Simulation summary

Calculations on an O atom (bonded to 1 In, 1 Ga and 1 Zn; to 1 In, 1 Ga and 2 Zn without the defect; 2.05 Å from the defect) at an O vacancy (charge 0; the missing O was bonded to 2 In, 1 Ga and 1 Zn; nearest metals In at 1.9 Å, Zn at 2.0 Å, Ga at 2.0 Å, In at 2.1 Å and Zn at 3.3 Å) in amorphous InGaZnO4 with r2SCAN (remark: not checked against measurements; a learned potential made the glass; with the core hole its sign may differ) yield an O 1s BE shift (initial state only) vs. mean O BE of the defect-free film of -0.11 eV and a defect-induced initial-state shift in the O 1s binding energy of the same atom of -0.05 eV.
Calculations on H at an interstitial site in amorphous In-Ga-Zn oxide (In:Ga:Zn = 1:1:4 at. ratio) (structure 4, 156 atoms per cell) with r2SCAN (remark: a learned potential made the glass; not checked against measurements) yield a mean energy over all O sites relative to the most stable form found, charge +1 of 0.58 eV and a root-mean-square deviation of the site energy from its mean over all O sites, q = +1 of 0.36 eV.
Calculations on a Co-on-Ti substitution in cubic strontium titanium oxide [#221] with r²SCAN with HSE06 band edges (remark: less sure for a partly filled d or f shell; the host's gap is unsure; this method missed its lab check) yield a (+2/+1) CTL above the VBM of 0.65 eV, a (+2/+1) CTL below the CBM of 2.68 eV, a (+1/0) CTL above the VBM of 0.91 eV, a (+1/0) CTL below the CBM of 2.42 eV, a (0/-1) CTL above the VBM of 1.18 eV and a (0/-1) CTL below the CBM of 2.15 eV.
Calculations on bond scission in CH3C(C)CHC(C)CH3* to give CH3C(C)CH* and CH3CC* on Ru(0001) with a pre-existing CN adlayer of density 2.0 nm⁻² (1.02 nm² of surface per periodic cell) with rev-vdW-DF2 yield a C···C distance in the TS, breaking bond of 2.08 Å, a modulus of the imaginary harmonic frequency of the transition structure on a rigid slab of 369 1/cm, a transition-state net Bader charge of the adsorbate of -1.05 e and a zero-point vibrational energy correction to the forward reaction barrier of -0.10 eV.
Calculations on a free-standing (10-10) nanofilm (thickness 1.12 nm) of molybdenum monophosphide [#187] (8 atomic layers thick, different top and bottom surfaces, ordered adsorption of H (9.7 atoms/nm²) on the P-terminated top only, conduction along [1-210] at 300 K) with r2SCAN (remark: not checked against measurements) yield a ballistic conductance per width G/W at -0.2 eV relative to the Fermi level of 7.85 G₀/nm, a ballistic conductance per width G/W at -0.1 eV relative to the Fermi level of 7.66 G₀/nm, a ballistic conductance per width G/W at +0.1 eV relative to the Fermi level of 7.21 G₀/nm and a ballistic conductance per width G/W at +0.2 eV relative to the Fermi level of 7.50 G₀/nm.
With scalar-relativistic r²SCAN, we obtain for an isolated neutral O–Cr atom pair (lowest-energy spin-unrestricted solution found) an expectation value of the S² operator with the atoms 0.125 Å apart of 2.00, an expectation value of the S² operator with the atoms 0.15 Å apart of 2.00, an expectation value of the S² operator with the atoms 0.2 Å apart of 0.00, an expectation value of the S² operator with the atoms 0.25 Å apart of 0.00, an expectation value of the S² operator with the atoms 0.3 Å apart of 0.00 and an expectation value of the S² operator with the atoms 0.35 Å apart of 0.00.
With r2SCAN, we obtain for N on the O site neighboring N on the O site in sinoite (disilicon dinitride oxide) (in the q = 0 charge state) (remark: such values missed their lab check) an initial-state chemical shift of the nitrogen 1s binding energy for one atom 0.2 Å from the centre of the defect, referenced to the perfect lattice of 0.86 eV, an initial-state chemical shift of the nitrogen 1s binding energy for one atom 1.4 Å from the centre of the defect, referenced to the perfect lattice of 1.04 eV, an initial-state chemical shift of the N 1s binding energy with respect to the defect-free host, averaged over 2 atoms located 2.5 Å from the center of the defect of -0.62 eV, an initial-state chemical shift of the N 1s binding energy with respect to the defect-free host, averaged over 2 atoms located 2.8 Å from the center of the defect of -0.17 eV, an initial-state chemical shift of the N 1s binding energy with respect to the defect-free host, averaged over 2 atoms located 3.2 Å from the center of the defect of 0.26 eV and an initial-state chemical shift of the N 1s binding energy with respect to the defect-free host, averaged over 2 atoms located 3.7 Å from the center of the defect of -0.02 eV.
With TASK on r²SCAN geometries, we obtain for the I_2 stacking fault on (0001) in boron nitride [#186] (image separation of 50 Å) (remark: not checked against measurements) a calculated narrowing of the energy gap E_g of 0.029 eV, a ΔE_v relative to the perfect crystal of 0.003 eV and a conduction band offset relative to the perfect crystal (positive upward) of -0.026 eV.
Calculations on an isolated pair of neutral Ag and Pt atoms (lowest electronic state found, spin-unrestricted) with scalar-relativistic r²SCAN (remark: spin-contaminated, so the true ground state's may differ) yield an excess of α over β electrons at an interatomic distance of 0.45 Å of 1, an excess of α over β electrons at an interatomic distance of 0.5 Å of 1, an excess of α over β electrons at an interatomic distance of 1.2 Å of 1 and an excess of α over β electrons at an interatomic distance of 1.3 Å of 1.
With r²SCAN on HSE06 geometries, we obtain for Co on a lattice site in elemental silicon (charge -2, spin 3/2, about Td symmetry, nucleus: Co with 4 Si at 2.31 Å, part of the defect and with the most spin) (remark: sensitive to the k-mesh) a N↑ − N↓ in the atom's Voronoi cell of 1.992 electrons.
With LAK + Boltzmann transport with a constant mean free path, we obtain for NbNiSi [#62] (r2SCAN cell and atomic positions, with c > a > b) (remark: the same calculation in r2SCAN missed its lab check) a n_H(295 K) from the magnitude of the mean Hall coefficient of 3.40 ×10²² cm⁻³ and a ratio of Hall mobility to mean free path (in nm) at 295 K of 1.01 cm²/Vs.
With transition-state theory on optB88-vdW//r²SCAN+rVV10 (no better than guessing on published processes), we obtain for the initial uptake of bis(ethylcyclopentadienyl)ruthenium after the inhibitor bis(dimethylamino)dimethylsilane (100 Pa; a full layer wherever it stays) on Ru(0001) (bare) vs. β-Si3N4(0001) (OH: 6.0 nm⁻², NH: 6.0 nm⁻²) (p_precursor = 10 Pa) (remark: r2SCAN+rVV10 missed its lab check on sticking probabilities; first steps on ideal surfaces, not a film's selectivity; the slab has a lower form; this approach missed its lab check on selectivity; uptake on Ru(0001) is rough; uptake on hydroxylated Si3N4 may be too low) a base-10 logarithm of the Ru(0001)-to-hydroxylated-Si3N4 uptake rate ratio at 150 °C of 41.2, a base-10 logarithm of the Ru(0001)-to-hydroxylated-Si3N4 uptake rate ratio at 250 °C of 33.3 and a base-10 logarithm of the Ru(0001)-to-hydroxylated-Si3N4 uptake rate ratio at 350 °C of 27.9.